Simulation summary

Task: estimate the DFT (LDA) result for a (10-10)-oriented VMoN2 surface [#164] (film thickness 9.7 Å).
Answer: workfunction 4.48 eV

Q: What does DFT (r2SCAN) give for a (110)-oriented Al2CoCu surface [#123] (film thickness 6.0 Å)?
A: The workfunction is 4.79 eV.

Q: What does DFT (PBEsol) give for a (110)-oriented TiPdSi surface [#216] (film thickness 6.2 Å)?
A: The workfunction is 4.20 eV.

Task: estimate the PW91 result for a (100)-oriented InTe surface [#12] (film thickness 11.5 Å).
Answer: workfunction 4.17 eV

Q: What does DFT (PBE) give for a (100)-oriented VCrPt4 surface [#12] (film thickness 16.8 Å) (remark: not the ground state)?
A: The workfunction is 5.01 eV.

Task: estimate the DFT (PBE) result for the (100) surface of η2-AlCu [C2/m] (15.9 Å film).
Answer: workfunction 4.00 eV

Q: What does DFT (PBEsol) give for a (001)-oriented MoAlB MAB phase surface [#63] (film thickness 6.2 Å)?
A: The workfunction is 4.48 eV.

Q: What does DFT (PBE) give for a (001)-oriented rock-salt NbC surface [#225] (film thickness 13.3 Å)?
A: The workfunction is 3.64 eV.
Measurements on NbC (Fm-3m) find a work function of 3.8 eV.

Task: estimate the DFT (PBE) result for an atomically thin sheet of TiPd2Te4Se2 [#156] (2-layer) (remark: doubtful).
Answer: workfunction 5.27 eV

Task: estimate the DFT (PBEsol) result for a slab cut parallel to the (010) plane of HfVO4 (t_film ≈ 13 Å, surface ∥ parent {110}_tet, Se replacing the outermost O).
Answer: workfunction 5.21 eV

Q: What does DFT (PBE) give for a (110)-oriented RuZnB4 surface [#25] (film thickness 4.9 Å)?
A: The workfunction is 4.41 eV.

Task: estimate the DFT (r2SCAN) result for a (100)-oriented Cr2Tl surface [#139] (film thickness 7.6 Å) (remark: doubtful).
Answer: workfunction 3.97 eV

Task: estimate the DFT (PBE) result for the (100) surface of InBi [P4/nmm] (9.7 Å film).
Answer: workfunction 4.04 eV

Task: estimate the DFT (LDA) result for a (111) film of ScPt3 (about 9 Å thick, with Zn for the outermost Sc).
Answer: workfunction 5.39 eV

Q: What does DFT (LDA) give for a (010)-oriented GaAlSb2 surface [#8] (film thickness 11.2 Å)?
A: The workfunction is 4.43 eV.

Q: What does rev-vdW-DF2 give for an atomically thin sheet of MgNSe3 [#148] (2-layer)?
A: The workfunction is 5.49 eV.